- MgSnSe2 (P4mm, no. 99): LDA (remark: doubtful: the gap is so narrow that the bands may be crossed or inverted) computed bandgap energy 0.12 eV
- LuTlTe2 (R-3m, no. 166): PBEsol (remark: doubtful: it includes the strain energy of another functional's geometry) formation energy from the elements -0.92 eV atom⁻¹
- Ni5S8 (C2/m), +2% biaxial strain in the (001) plane: r2SCAN D(E) averaged from about 0.4 eV below to about 0.4 eV above EF 0.549 states/eV per atom
- ordered In1.5Al0.5O3 (R3, no. 146), biaxial ε∥ = -1%, (10-10) plane: LDA energy relative to the unstrained structure 2.309 meV per atom, avg. in-plane stress (+ = tension) -2.991 GPa